{"formula": "1,3-cyclohexadiene adsorbed on Pt(111)", "case": "chd: 1,3-cyclohexadiene", "xc": "RPBE//rev-vdW-DF2", "remark": "the same calculation in rev-vdW-DF2 missed its lab check", "adsorption energy (negative if bound) [eV]": -0.74, "formation energy (against CH4(g) and H2(g)) [eV]": 6.52}
{"formula": "acetic acid adsorbed on bare α-Al2O3(1-102)", "case": "molecular adsorbate, areal density 0.82 nm⁻²", "xc": "r²SCAN+rVV10", "remark": "at best metastable, as a reacted form is lower in r2SCAN+rVV10", "adsorption energy (negative if bound) [eV]": -2.04}
{"formula": "amorphous Ga2O3 (a-Ga2O3)", "case": "O atom (of a hydroxyl; neighbours Ga at 1.88 Å (which has 4 O), Ga at 1.96 Å (5 O); H at 0.982 Å; 0.98 Å from the defect) at interstitial H (charge +1; as a hydroxyl; nearest metals Ga at 2.5 Å, Ga at 2.5 Å, Ga at 2.7 Å, Ga at 2.9 Å and Ga at 3.1 Å), spectral broadening 1 eV, measured ZnO peak used as the energy calibration standard", "xc": "r²SCAN with a full core hole", "remark": "not checked against measurements; a learned potential made the glass", "peak cross-section of the O K-edge absorption (1st of 4 peaks) [Mb]": 1.03, "peak cross-section of the O K-edge absorption (2nd of 4 peaks) [Mb]": 1.21, "peak cross-section of the O K-edge absorption (3rd of 4 peaks) [Mb]": 0.56, "peak cross-section of the O K-edge absorption (4th of 4 peaks) [Mb]": 0.55}
{"formula": "decomposition of CH3OH* into CH3O* and H* over Ir(111) with MeCp preadsorbed at 1.9 × 10¹⁴ cm⁻²", "case": "1.61 nm² of surface per periodic cell", "xc": "RPBE//rev-vdW-DF2", "remark": "not checked against measurements", "reaction energy (each species adsorbed separately) [eV]": 0.62}
{"formula": "monoclinic zirconia", "case": "defect pair of a carbon atom occupying an oxygen lattice site and a nitrogen atom occupying an oxygen lattice site, charge 0, spin 1/2, on the O site with 4 Zr at a mean 2.21 Å and the O site with 3 Zr at a mean 2.09 Å, about C1 symmetry, nucleus: Zr with 6 O at 2.07 to 2.31 Å and 1 C at 2.41 Å, 3.69 Å from the atom with the most spin", "xc": "r²SCAN on HSE06 geometries", "remark": "this charge is never the stable one; the sign means little, as η is near 1", "quadrupole coupling eQVzz/h of ⁹¹Zr [MHz]": -34.3}
{"formula": "first saddle point on the reaction path for Si–N bond rupture by H3PO4 in water-solvated SiF3-NHBH2 (cluster model for SiBN)", "case": "3 further explicit waters, etchant at 1 mol/L, associative path; at this point: Si-O forms", "xc": "ωB97M-V/SMD//B3LYP-D4", "Si-N Wiberg bond order (bond to the leaving group)": 0.75, "intrinsic atomic orbital charge on the central Si [e]": 2.04, "intrinsic atomic orbital charge on the leaving N [e]": -0.98, "Si-O Wiberg bond order (forming bond)": 0.21}
{"formula": "ordered Hf0.5Zr0.5O2", "sg": "Pc", "case": "defect pair of a fluorine atom occupying an oxygen lattice site and a lanthanum atom occupying a zirconium lattice site, polar orthorhombic phase, Hf and Zr in alternate (001) planes, charge -1, spin 1/2, on the O site with 1 Hf and 2 Zr at a mean 2.11 Å, about C1 symmetry, nucleus: Hf with 7 O at 2.04 to 2.25 Å, 3.48 Å from the atom with the most spin", "xc": "PBEsol on HSE06 geometries", "remark": "hardly checked against measurements for such a metal; this charge is never the stable one; the isotropic part lacks core polarization", "isotropic ¹⁷⁷Hf hyperfine coupling a [MHz]": 9.80, "axial ¹⁷⁷Hf hyperfine coupling b (A∥ = a + 2b) [MHz]": -0.43}
{"formula": "clean InSb(110) surface", "case": "reaction H2S(g) → SH* + H* (dissociative adsorption; SH goes to the In atom and H to the Sb atom) at two bonded surface atoms (bare In and bare Sb), cell cross-section 1.80 nm² parallel to the surface", "xc": "r²SCAN+rVV10", "remark": "this method missed its lab check on barriers", "activation barrier (from the adsorbed state) [eV]": 1.07, "transition-state energy (relative to the separated reactants) [eV]": 0.36, "reverse barrier [eV]": 0.65}
{"formula": "dissociation of adsorbed Si3H8 into adsorbed SiH3SiH2 and SiH3 on the Si-terminated (111) surface of C54 TiSi2 carrying 10.3 CH3 per nm²", "case": "1.36 nm² of surface per periodic cell", "xc": "r²SCAN+rVV10//rev-vdW-DF2", "remark": "the same calculation in rev-vdW-DF2 missed its lab check on clean surfaces' barriers; the layer has a lower arrangement that the search missed; the surface itself rearranges; may include a further rebuilding of the surface; only an estimate, as no saddle converged; it binds differently on the clean surface", "energy of the transition state less that on the clean surface, both relative to the gas [eV]": 3.18}
{"formula": "β-Si3N4(0001) with respective NH2 and NH surface densities of 6.0 and 6.0 nm⁻²", "case": "reaction N-H* + SiH3(NEt2) → N-SiH3* + HNEt2 (first ligand exchange), calculated in a cell of 1.50 square nanometers", "xc": "HSE06-D3(BJ)//r²SCAN+rVV10 with a CCSD(T) cluster correction", "remark": "not checked against measurements", "adsorption energy before reaction (negative if bound) [eV]": -0.56, "reaction energy (from the separated reactants to the separated products) [eV]": -0.47, "reaction energy (from the separated reactants to the adsorbed products, before desorption) [eV]": -0.76, "desorption energy of the gaseous product [eV]": 0.29}
{"formula": "the aqueous cleavage of the B-O bond of BF2-OSi(OH)3 (a cluster model of borosilicate glass) by HF2⁻ with NH4⁺", "case": "3 further explicit waters, etchant at 1 mol/L, its parts already together, associative path", "xc": "ωB97M-V/C-PCM//B3LYP-D4", "remark": "this method missed its lab check; no saddle was found, so a constrained structure stands in for it", "Gibbs energy of the first transition state relative to the separated reactants (B-F forms and H transfer, 25 °C) [kJ/mol]": 9.2, "Gibbs energy of the third transition state relative to the separated reactants (B-O breaks, 25 °C) [kJ/mol]": 59.1}
{"formula": "dissociation of adsorbed SiH3 into SiH2* and H* on the Ru/Si-terminated (110) surface of CsCl-type RuSi at an extra Si precoverage of 14.4 nm⁻²", "case": "0.97 nm² of surface per periodic cell", "xc": "rev-vdW-DF2", "remark": "the barrier may be too high, as the path starts above the reactants' lowest state", "Si-H distance in the transition state (breaking bond) [Å]": 1.79, "magnitude of the transition state's imaginary frequency (rigid slab) [cm-1]": 204, "net Bader charge on the adsorbate in the transition state [e]": -0.32, "zero-point correction to the forward barrier [eV]": -0.07}
{"formula": "third transition state (TS3) in the mechanism by which H3PO4 breaks the Zr–O bond of Zr(OH)3-OZr(OH)3 (a cluster representing ZrO2) in water", "case": "1 further explicit water, etchant at 1 mol/L, a path on which the metal first binds the new group; at this point: Zr-O forms", "xc": "B3LYP-D4/C-PCM", "Zr-O distance (bond to the leaving group) [Å]": 2.143, "magnitude of the imaginary frequency [cm-1]": 73, "Zr-O distance (forming bond) [Å]": 3.092, "angle between the forming bond and the bond to the leaving group [degrees]": 95}
{"formula": "1.56 at.% Be-substituted Ge (Fd-3m, impurity density 6.8×10²⁰ cm⁻³)", "case": "neutral dopants arranged periodically, fixed undoped r2SCAN cell, without spin-orbit interaction, E_c evaluated at L", "xc": "LAK on r²SCAN geometries", "remark": "not checked against measurements", "Fermi level below the valence band edge (undoped host with as many holes in rigid bands) [eV]": 0.486, "density of states at the Fermi level (undoped host with as many holes in rigid bands) [per eV per cm³]": 4.9e+21}
{"formula": "gallium arsenide", "sg": "F-43m", "case": "Se_As at the Ga-core Lomer edge dislocation, Burgers vector 1/2⟨110⟩, line along ⟨110⟩, glide plane (001), core structure: 5/7 ring, one defect per 16.0 Å of line", "xc": "r²SCAN", "remark": "the crystal between the cell's cores is strongly sheared", "distance from Se to its nearest atom (in the bulk, charge +1) [Å]": 2.56, "Löwdin charge of Se (in the bulk, charge +1) [e]": 0.00}
{"formula": "La5Cu4As4O4Cl2", "sg": "I4/mmm", "case": "relaxed using the r2SCAN functional", "xc": "LAK", "mean Fermi velocity [×10⁵ m/s]": 5.12}
{"formula": "rhombohedral BaTiO3", "sg": "R3m", "case": "interstitial Pd", "xc": "r²SCAN with HSE06 band edges", "remark": "a lower state may be missing; a charge may not be stable", "zero phonon line (hole capture at charge +1) [eV]": 3.02, "relaxation energy (hole capture at charge +1) [eV]": 1.20, "mean phonon energy (hole capture at charge +1) [meV]": 61, "lower bound on the Huang Rhys factor (hole capture at charge +1)": 19.5, "classical barrier to nonradiative capture (hole capture at charge +1) [eV]": 0.70, "emission width at 300 K (hole capture at charge +1) [eV]": 0.70}
{"formula": "FE Hf0.5Zr0.5O2(111) (Pca2_1) between (111)-oriented platinum plates with no voltage across them", "case": "6 cation planes thick, ordered alloy, fcc Pt strained to fit the film, abrupt single-domain model, polarization counted from cubic fluorite, with 1 O added for each outermost cation at its top interface", "xc": "LDA on r²SCAN+rVV10 geometries", "remark": "not checked against measurements; an electrode reconstructed; an energy is sensitive to the k-mesh", "energy difference between the polarities (polarized up minus down) [J/m²]": -0.31}
{"formula": "In2O3 (Ia-3) doped with arsenic to 9.5×10²⁰ cm⁻³ (3.12% of the indium sites)", "case": "periodically repeated neutral dopants, site with 6 O neighbors and point symmetry 1, r2SCAN lattice constants of the pristine host, no SOC", "xc": "TASK on r²SCAN geometries", "remark": "not checked against measurements; another form is close in energy, and other methods may prefer it", "shift on doping of the fourth-lowest level into which the valence band edge splits [eV]": 0.099, "spectral weight of the fourth-lowest level into which the valence band edge splits [%]": 50}
{"formula": "polar orthorhombic (Pca21) ZrO2 with Pr on 6.25% of the cation sites and compensating vacancies on 1.56% of the O sites", "case": "stress-free, one quasi-random Zr30Pr2O63 cell, uniform polarization reversal through the tetragonal structure", "xc": "r²SCAN+rVV10", "remark": "not checked against measurements", "switching barrier [meV per formula unit]": 42.4, "energy of the reversed state relative to the start, with the dopants left in place [meV per formula unit]": 33.2, "spontaneous polarization (half the charge switched along c) [μC/cm²]": 46.6}
{"formula": "wurtzite-phase ZnO (0001) layer between two grounded C-terminated TaC (111) contacts", "case": "8 cation layers, mismatch taken up by straining the rock-salt TaC, abrupt interfaces, no domain walls", "xc": "LDA on r²SCAN+rVV10 geometries", "remark": "not checked against measurements; carriers spilled into the film in r2SCAN+rVV10, so barriers and fields reflect a pinned band edge, not the interface", "out-of-plane electric field in the film (negative if it opposes the polarization) [MV/cm]": 7.9}
{"formula": "a-In–Ga–Zn–O with cation ratio In:Ga:Zn = 1:3:2", "case": "O atom (bonded to 1 In, 1 Ga and 2 Zn; 3.01 Å from the defect) at an O vacancy (charge 0; the missing O was bonded to 2 In and 1 Ga; nearest metals In at 1.3 Å, In at 1.8 Å, Ga at 2.9 Å, Zn at 3.3 Å and Zn at 3.5 Å)", "xc": "LAK on r²SCAN geometries", "remark": "such values missed their lab check; a learned potential made the glass", "quadrupole coupling C_Q of ¹⁷O [MHz]": -3.45}
{"formula": "the aqueous cleavage of the Si-O bond of Si(OSiH3)2F-OSiH3 (a cluster model of SiO2) by acid hydrolysis with H3O⁺", "case": "3 further explicit waters, etchant at 1 mol/L, an alternative to the lowest path found, associative path", "xc": "ωB97M-V/C-PCM//B3LYP-D4", "remark": "this method missed its lab check; probably too high, as the hydronium must stay beside the bond", "Gibbs energy barrier at 25 °C (largest rise from the reactants or any minimum reached first) [kJ/mol]": 106.2}
{"formula": "tetragonal (P42/nmc) ZrO2 with N on 1.56% of the anion sites and Cl on 1.56% of the anion sites", "case": "stress-free, Zr32O62NCl cell", "xc": "r²SCAN", "remark": "not checked against measurements; the tetragonal cell is distorted, and is tetragonal only on average", "calculated band gap (counting any defect levels) [eV]": 4.33}